Calculated properties

| Crystal | Method | Remark | Hole barrier [eV] |
|---|---|---|---|
| largely disordered AlY gate on a-Al2O3, with 4.5 interfacial O atoms per nm² | r2SCAN with HSE06 band edges | a learned potential made the glass; doubtful | 5.298 |
| amorphous Be0.7Sr0.3O1 on GaN | r2SCAN with hybrid band edges | a learned potential made the glass | 1.585 |